Simulation summary

When the reaction MoOF4 → MoF4* + O* at a full inhibitor layer of butanethiol (bound by BuSH → C4H9S* + ½ H2; 6.1 per nm²), less one molecule per cell, on bare (110) face of tungsten (lateral cell area 1.48 nm², under 10 Pa of gas) is calculated with transition-state theory on r²SCAN+rVV10 (remark: not checked against measurements; from a constrained structure, not a true saddle; the adsorbed precursor is ionized, so this holds only at about one per cell; the rate leaves out the wait in a deeper state, so may be far too fast; the reference layer relaxed to a lower form; the top may be a constrained point on the way into the layer; with estimated vibrations), the log10 of net reaction events per site per second at 250 °C, disregarding competing reactions is 4.2, the log10 of net reaction events per site per second at 400 °C, disregarding competing reactions is 4.2 and the log10 of net reaction events per site per second at 550 °C, disregarding competing reactions is 4.1.
We ran transition-state theory on HSE06-D3(BJ)//r²SCAN+rVV10 on the reaction [C6H5N]H* + InMe3 → [C6H5N]InMe2* + CH4 (InMe3 = trimethylindium) at a full inhibitor layer of aniline (bound by aniline + OH* → C6H6N* + H2O; 4.5 per nm²), less one molecule per cell, on amorphous Al2O3 with 7.2 OH per nm² (1.11 nm² cell, gas at 10 Pa) (remark: not checked against measurements; one patch of a glass that a learned potential made; the slab has a lower form; with estimated vibrations) and found that its log10 of net reaction events per site per second at 150 °C, disregarding competing reactions is -6.6, its log10 of net reaction events per site per second at 250 °C, disregarding competing reactions is -5.7 and its log10 of net reaction events per site per second at 350 °C, disregarding competing reactions is -5.0.
When the reaction O-[C3H9Si]* + ZnEt2 → O-ZnEt* + [C3H9Si]Et (ZnEt2 = diethylzinc) at a full inhibitor layer of (dimethylamino)trimethylsilane (bound by SiMe3(NMe2) + H* → SiC3H9* + C2H7N; 2.5 per nm²) on amorphous HfO2 with 6.7 OH/nm² (lateral cell area 1.19 nm², under 10 Pa of gas) is calculated with transition-state theory on HSE06-D3(BJ)//r²SCAN+rVV10 (remark: not checked against measurements; one patch of a glass that a learned potential made; with estimated vibrations), the log10 of net reaction events per site per second at 150 °C, disregarding competing reactions is -20.9, the log10 of net reaction events per site per second at 250 °C, disregarding competing reactions is -17.3 and the log10 of net reaction events per site per second at 350 °C, disregarding competing reactions is -14.8.
We ran transition-state theory on rev-vdW-DF2//r²SCAN+rVV10 on the reaction [C2H3O2]* + TiCl4 → Cl* + [C2H3O2]TiCl3* at a full inhibitor layer of acetic acid (bound by AcOH → C2H3O2* + ½ H2; 7.6 per nm²), less one molecule per cell, on bare (0001) face of ruthenium (lateral cell area 1.57 nm², under 10 Pa of gas) (remark: not checked against measurements; from a constrained structure, not a true saddle; the product can fall back, so it assumes a further step that takes 1 s; with estimated vibrations) and found that its log10 of net reaction events per site per second at 150 °C, disregarding competing reactions is -0.3 and its log10 of net reaction events per site per second at 250 °C, disregarding competing reactions is -0.7.
When the reaction [C6H6N]* + SiH3(NSi2H6) → NSi2H6* + [C6H6N]SiH3* at a full inhibitor layer of aniline (bound by aniline → C6H6N* + ½ H2; 4.5 per nm²), less one molecule per cell, on TiN (100), bare (lateral cell area 1.78 nm², under 10 Pa of gas) is calculated with transition-state theory on r²SCAN+rVV10 (remark: not checked against measurements; an unconfirmed saddle; the product can fall back, so it assumes a further step that takes 1 s; with estimated vibrations), the log10 of net reaction events per site per second at 150 °C, disregarding competing reactions is -14.0, the log10 of net reaction events per site per second at 250 °C, disregarding competing reactions is -14.3 and the log10 of net reaction events per site per second at 350 °C, disregarding competing reactions is -14.6.
When the reaction Ru(tmm)(CO)3 → Ru(tmm)(CO)2* + CO (Ru(tmm)(CO)3 = tricarbonyl(trimethylenemethane)ruthenium) at a full inhibitor layer of (dimethylamino)trimethylsilane (bound by SiMe3(NMe2) + H* → SiC3H9* + C2H7N; 2.5 per nm²), less one molecule per cell, on α-cristobalite SiO2(101) with 4.9 single silanols per nm² (1.63 nm² cell, gas at 10 Pa) is calculated with transition-state theory on r²SCAN+rVV10 (remark: not checked against measurements; with estimated vibrations), the log10 of net reaction events per site per second at 150 °C, disregarding competing reactions is -14.4, the log10 of net reaction events per site per second at 250 °C, disregarding competing reactions is -11.6 and the log10 of net reaction events per site per second at 350 °C, disregarding competing reactions is -9.7.
When the reaction Mo(CO)6 → Mo(CO)5* + CO* at a full inhibitor layer of butyltrihydroxysilane (bound by Si(nBu)(OH)3 → SiC4H11O3* + ½ H2; 5.2 per nm²), less one molecule per cell, on bare (110) face of molybdenum (lateral cell area 1.54 nm², under 10 Pa of gas) is calculated with transition-state theory on optB88-vdW//r²SCAN+rVV10 (remark: not checked against measurements; from a constrained structure, not a true saddle; the final products' energy is unknown; the reference layer relaxed to a lower form; with estimated vibrations), the log10 of net reaction events per site per second at 150 °C, disregarding competing reactions is -50.4, the log10 of net reaction events per site per second at 250 °C, disregarding competing reactions is -41.5 and the log10 of net reaction events per site per second at 350 °C, disregarding competing reactions is -35.4.
When the reaction HfCl4 → HfCl3* + Cl* at a full inhibitor layer of phenylphosphonic acid (bound by PhPO3H2 → PC6H6O3* + ½ H2; 4.7 per nm²) on bare (111) face of copper (lateral cell area 1.48 nm², under 10 Pa of gas) is calculated with transition-state theory on rev-vdW-DF2//r²SCAN+rVV10 (remark: not checked against measurements; from a constrained structure, not a true saddle; the final products' energy is unknown; the inhibitors move aside, over an unknown barrier; the top may be a constrained point on the way into the layer; with estimated vibrations), the log10 of net reaction events per site per second at 150 °C, disregarding competing reactions is -38.8, the log10 of net reaction events per site per second at 250 °C, disregarding competing reactions is -31.3 and the log10 of net reaction events per site per second at 350 °C, disregarding competing reactions is -26.2.